First-principles data

Fe3TiO6 (space group P1)
functional: r2SCAN+U
remark: the magnetic order is undecided
magnetization M: 0.00 Bohr magnetons per atom

orthorhombic Sn2La5Ge (space group Pbam, orthorhombic)
functional: r2SCAN+rVV10
heat of formation: -0.85 eV per atom